{"compound": "gas-phase dissociative ionization e⁻ + Ni(OH)(acac) → Ni(acac)⁺ + OH + 2 e⁻", "system": "acac: acetylacetonato", "method": "r2SCAN-D4//ωB97X-D3(BJ)", "remark": "not checked against measurements", "thermochemical threshold energy at 0 K [eV]": 10.80}
{"compound": "an O vacancy in amorphous InGaZnO4 (cooled at 3 K/ps)", "system": "168-atom sample no. 7", "method": "HISS + transition-state theory with r2SCAN prefactors", "remark": "a learned potential made the glass; not checked against measurements", "log10 of the defect's diffusivity in cm²/s (at 100 °C, Fermi level at the conduction band minimum, with trapping at charge 0)": -33.9, "log10 of the defect's diffusivity in cm²/s (at 200 °C, Fermi level at the conduction band minimum, with trapping at charge 0)": -27.0, "log10 of the defect's diffusivity in cm²/s (at 300 °C, Fermi level at the conduction band minimum, with trapping at charge 0)": -22.4, "log10 of the defect's diffusivity in cm²/s (at 400 °C, Fermi level at the conduction band minimum, with trapping at charge 0)": -19.2}